Simulation summary

Sr2SiS4 in P21/m | SevenNet-l3i5 (machine-learned potential) | V/N 25.0 Å3/atom
tetragonal LaRu$_{2}$SiAs in #107 | PET-MAD-S 1.6 (machine-learned potential) | E$_{form}$ -0.94 eV/atom